Simulation summary

SrNiH6 in R-3m
functional: DFT-PBEsol
lowest Γ-point phonon frequency excluding acoustic modes (imaginary reported as negative): 111.7 1/cm
average ε∞: 5.882
photon energy at which the absorption coefficient reaches 10 μm⁻¹: 2.280 eV
n(589 nm): 3.256
k at 589 nm: 0.045
n(193 nm): 1.759